According to PET-OMat-S (machine-learned potential), PtAg3Cu4 in Pmm2 (remark: without LO-TO splitting) has a highest optical phonon frequency at Γ of 207 cm-1. At the GW (G0W0@PBEsol) level, Te (tellurium) in Pm$\bar{3}$m shows an electronic DOS in a window of about ±0.2 eV centered on the Fermi energy of 0.549 states/eV per atom and an average band velocity magnitude at E$_{F}$ of 16.01 10⁵ m/s. At the HSE06 level, CuNiPd$_{2}$Sn$_{4}$ in C2/m (+2.4% [001] uniaxial strain) shows an electronic DOS in a window of about ±0.2 eV centered on the Fermi energy of 0.330 states/eV per atom, a strain-induced change in total energy of 1.607 meV/atom and a uniaxial stress (tension positive) of 0.973 GPa. At the TASK level, AlGaP$_{2}$Se$_{4}$Te$_{4}$ in P1 (-0.5% [100] uniaxial strain) (remark: doubtful) shows a reciprocal of the direction-averaged inverse hole effective mass of 0.799 m_e.